DFT results

compound, method, remark, result
Ba₅Nb₄O₁₅(0001) with a Ta₂C(011̄1) overlayer, r2SCAN+rVV10 with HSE06 band edges, this method failed a lab check: a barrier's change between two metals on one substrate, n-type barrier height 0.237 eV; p-type barrier height 3.86 eV
Y₃Ge₄(001) on top of AlInN₂(010) [wurtzite (10-10)], r2SCAN+rVV10, -, shortest interfacial contact distance 2.16 Å; interfacial dipole energy 0.0128 eV
Ga₂AsP(100) [zincblende (110)]/BaSnO₃(100) stack, r2SCAN+rVV10 with HSE06 band edges, -, valence band discontinuity ΔEv (positive if higher in Ga₂AsP) 2.42 eV; conduction band discontinuity ΔEc (positive if higher in Ga₂AsP) 1.60 eV
PdTa/amorphous Al₂O₃ gate stack, r²SCAN, a learned potential made the glass, work function of the separated electrode 4.29 eV; unrelaxed work of separation 1.50 J/m^2
GeF₂(011) on top of MgF₂(100), r2SCAN+rVV10, -, work of interfacial separation 0.560 J/m^2; shortest interfacial contact distance 2.00 Å; interfacial dipole energy -0.489 eV
PbSe(100) on top of CaO(100), r2SCAN+rVV10, -, work of interfacial separation 0.511 J/m^2; shortest interfacial contact distance 2.40 Å; interfacial dipole energy 0.826 eV
F-43m ScNiBi(110) on F-43m AlSb(110), r2SCAN+rVV10, -, work of interfacial separation 1.90 J/m^2; shortest interfacial contact distance 2.56 Å; interfacial dipole energy -0.0950 eV
Fm-3m MgS(100) on I4/mmm Ba2SnO4(001), r2SCAN+rVV10 with HSE06 band edges, -, valence band discontinuity ΔEv (positive if higher in MgS) 0.535 eV; conduction band discontinuity ΔEc (positive if higher in MgS) -0.0525 eV
"Fd-3m Si(100) on F-43m SiC(100), fit 2", r2SCAN+rVV10, -, shortest interfacial contact distance 1.86 Å
TaP(101) on top of LuPO₄(100), r2SCAN+rVV10, this method failed a lab check: work of separation, work of interfacial separation 1.32 J/m^2
Au(111) on top of tetragonal ZrO₂(001), r2SCAN+rVV10, this method failed a lab check: work of separation, work of interfacial separation 0.637 J/m^2
β-Al₀.₇₅In₀.₅Ga₀.₇₅O₃/β-Ga₂O₃ heterostructure on β-Al₀.₅Ga₁.₅O₃(001), a dielectric-dependent hybrid with spin–orbit coupling, -, conduction band discontinuity ΔEc (positive if higher in β-Ga₂O₃) 0.00975 eV; calculated bandgap of β-Al₀.₇₅In₀.₅Ga₀.₇₅O₃ 4.99 eV; calculated bandgap of β-Ga₂O₃ 5.15 eV
"a-SiO₂/(Gd,La)Ox/a-HfO₂ (Gd:La = 75:25 in the interlayer)", r²SCAN, a learned potential made the glass, ΔVth -0.603 V; change in thickness on adding the layer 2.72 Å; excess energy per cation over the crystalline oxide -0.245 eV
Se(101̄0)/CuInS₂(101) stack, r2SCAN+rVV10 with HSE06 band edges, -, valence band discontinuity ΔEv (positive if higher in Se) -0.260 eV; conduction band discontinuity ΔEc (positive if higher in Se) 0.126 eV
Tm₂O₃(110)/CaF₂(110) stack, r2SCAN+rVV10 with HSE06 band edges, 4f levels left out, valence band discontinuity ΔEv (positive if higher in Tm₂O₃) 3.14 eV; conduction band discontinuity ΔEc (positive if higher in Tm₂O₃) -0.707 eV
Cr(110) on top of MgCu₂(110), r2SCAN+rVV10, -, work of interfacial separation 3.74 J/m^2; shortest interfacial contact distance 2.35 Å; Φ(Cr) − Φ(MgCu₂) 0.973 eV